{"formula": "LiYB4H16", "sg": "P-42m", "case": "neutral B vacancy, 44-atom cell, from the pure elements", "xc": "r2SCAN+rVV10", "remark": "doubtful: it includes the strain energy of another functional's geometry", "formation energy [eV]": 2.81}
{"formula": "TiNbGaC", "sg": "No. 186", "case": "neutral gallium self-interstitial, supercell size: 32 atoms, reference: pure elements", "xc": "vdW-DF2", "remark": "doubtful: it includes the strain energy of another functional's geometry", "formation energy [eV]": 2.89}
{"formula": "Pt4Pd3", "sg": "No. 71", "case": "neutral palladium monovacancy (next to 6 Pd and 6 Pt), 35-atom supercell, Pd-rich conditions", "xc": "HSE06", "remark": "doubtful: it includes the strain energy of another functional's geometry", "formation energy [eV]": 1.22}
{"formula": "GeSi8C", "sg": "No. 8", "case": "neutral germanium on the silicon site (site 3 of 8), supercell size: 60 atoms, reference: pure elements", "xc": "HSE06", "remark": "doubtful: it includes the strain energy of another functional's geometry", "formation energy [eV]": 0.10}
{"formula": "PbCd3Se3Te", "sg": "No. 25", "case": "neutral cadmium monovacancy (next to 2 Se and 2 Te), supercell size: 32 atoms, reference: pure elements", "xc": "HSE06", "formation energy [eV]": 2.55}
{"formula": "NaAuPbTe2", "sg": "P-1", "case": "neutral Pb interstitial, 30-atom cell, from the pure elements", "xc": "r²SCAN", "formation energy [eV]": 1.51}
{"formula": "Sc4ZrCu", "sg": "No. 123", "case": "neutral scandium monovacancy (12-fold site), supercell size: 24 atoms, reference: pure elements", "xc": "PBEsol", "formation energy [eV]": 2.14}
{"formula": "K4H3F", "sg": "No. 139", "case": "neutral fluorine monovacancy, supercell size: 32 atoms, reference: pure elements", "xc": "HSE06", "remark": "doubtful: it includes the strain energy of another functional's geometry", "formation energy [eV]": 6.29}
{"formula": "La2Cu3MnGe4", "sg": "No. 115", "case": "neutral manganese on the germanium site (site 1 of 3), supercell size: 30 atoms, reference: pure elements", "xc": "r²SCAN", "formation energy [eV]": 0.68}
{"formula": "BaAuAgGe2", "sg": "I-4m2", "case": "neutral Au vacancy, 25-atom cell, from the pure elements", "xc": "r²SCAN", "formation energy [eV]": 1.10}
{"formula": "ordered LaIn0.2Al0.8", "sg": "No. 123", "case": "neutral aluminum monovacancy (site 2 of 2), supercell size: 40 atoms, reference: pure elements", "xc": "r²SCAN", "formation energy [eV]": 0.99}
{"formula": "Cs2MnSe2", "sg": "No. 72", "case": "neutral selenium self-interstitial, supercell size: 30 atoms, reference: pure elements", "xc": "PBEsol", "remark": "not the ground state", "formation energy [eV]": 0.45}
{"formula": "ordered TaW0.5Mo0.5P2", "sg": "No. 187", "case": "neutral hydrogen in an interstitial position, supercell size: 32 atoms, reference: pure elements", "xc": "PBEsol", "formation energy [eV]": 0.08}
{"formula": "Ba6Mg7", "sg": "No. 166", "case": "neutral barium monovacancy (14-fold site), 26-atom supercell, Mg-rich conditions", "xc": "r²SCAN", "formation energy [eV]": 0.80}
{"formula": "ordered Zr0.25Ti0.75PtSi", "sg": "No. 6", "case": "neutral zirconium on the platinum site (site 2 of 4), supercell size: 24 atoms, reference: pure elements", "xc": "PET-OMat-S (machine-learned potential)", "formation energy [eV]": 2.25}
{"formula": "MgMn2Cl6", "sg": "No. 12", "case": "neutral copper in an interstitial position, supercell size: 36 atoms, reference: pure elements", "xc": "HSE06", "remark": "not the ground state; doubtful: it includes the strain energy of another functional's geometry", "formation energy [eV]": 3.13}
{"formula": "Cs2NaLuAt6", "sg": "No. 225", "case": "neutral astatine monovacancy, supercell size: 30 atoms, reference: pure elements", "xc": "PBEsol", "formation energy [eV]": 2.90}
{"formula": "Zr5Si3N", "sg": "No. 162", "case": "neutral nitrogen monovacancy, supercell size: 54 atoms, reference: pure elements", "xc": "PET-MAD-S 1.6 (machine-learned potential)", "formation energy [eV]": 3.39}
{"formula": "In3GaAs4", "sg": "R3m", "case": "neutral Ga vacancy (site 1 of 2), 48-atom cell, from the pure elements", "xc": "PBEsol", "formation energy [eV]": 3.08}
{"formula": "CdSb6S8I4", "sg": "No. 2", "case": "neutral cadmium on the iodine site (3-fold site), supercell size: 38 atoms, reference: pure elements", "xc": "r2SCAN+D3(BJ)", "remark": "doubtful: it includes the strain energy of another functional's geometry", "formation energy [eV]": 2.51}
{"formula": "ordered Hg0.75Zn0.25Se", "sg": "No. 121", "case": "neutral mercury monovacancy (site 2 of 2), supercell size: 32 atoms, reference: pure elements", "xc": "r2SCAN+SOC", "remark": "doubtful: it includes the strain energy of another functional's geometry", "formation energy [eV]": 2.21}
{"formula": "YbBi2O4I", "sg": "P4/mmm", "case": "neutral Yb vacancy, 32-atom cell, from the pure elements", "xc": "MACE-MPA-0 (machine-learned potential)", "formation energy [eV]": 11.02}
{"formula": "Hf2Rh6C", "sg": "No. 225", "case": "neutral hydrogen in an interstitial position, supercell size: 36 atoms, reference: pure elements", "xc": "HSE06", "remark": "doubtful: it includes the strain energy of another functional's geometry", "formation energy [eV]": 0.27}
{"formula": "CdHg5Se2Te4", "sg": "No. 8", "case": "neutral tellurium on the mercury site (site 3 of 5), supercell size: 36 atoms, reference: pure elements", "xc": "rMS-RPBEl", "remark": "doubtful: it includes the strain energy of another functional's geometry", "formation energy [eV]": 1.68}
{"formula": "ordered InAs0.2Sb0.8", "sg": "No. 12", "case": "neutral antimony monovacancy (site 2 of 2), supercell size: 30 atoms, reference: pure elements", "xc": "HSE06", "remark": "doubtful: it includes the strain energy of another functional's geometry", "formation energy [eV]": 0.42}
{"formula": "KYRuH6", "sg": "No. 216", "case": "neutral yttrium monovacancy, supercell size: 72 atoms, reference: pure elements", "xc": "MACE-MPA-0 (machine-learned potential)", "formation energy [eV]": 3.49}
{"formula": "Ta3Mo2Cr3N4", "sg": "No. 99", "case": "neutral molybdenum on the chromium site (14-fold site), supercell size: 48 atoms, reference: pure elements", "xc": "PET-OMat-S (machine-learned potential)", "formation energy [eV]": 0.21}
{"formula": "In2Ga4BP7", "sg": "Cm", "case": "neutral P vacancy (site 5 of 7), 28-atom cell, from the pure elements", "xc": "MACE-MPA-0 (machine-learned potential)", "formation energy [eV]": 0.85}
{"formula": "ordered Fe5Ga0.5Al2.5", "sg": "No. 5", "case": "neutral iron monovacancy (11-fold site), supercell size: 32 atoms, reference: pure elements", "xc": "HSE06", "remark": "doubtful: it includes the strain energy of another functional's geometry", "formation energy [eV]": -1.20}
{"formula": "Li2TaO3", "sg": "C2/m", "case": "neutral Ta vacancy, 36-atom cell, from the pure elements", "xc": "r²SCAN", "formation energy [eV]": -0.64}
{"formula": "ordered W0.25Mo0.75Se1.25Te0.75", "sg": "No. 6", "case": "neutral selenium monovacancy (site 3 of 5), supercell size: 24 atoms, reference: pure elements", "xc": "rVV10", "formation energy [eV]": 3.03}
{"formula": "ordered Cd0.5Zn0.5Se0.875Te0.125", "sg": "No. 156", "case": "neutral selenium monovacancy (site 6 of 7), supercell size: 48 atoms, reference: pure elements", "xc": "HSE06", "remark": "doubtful: it includes the strain energy of another functional's geometry", "formation energy [eV]": 3.67}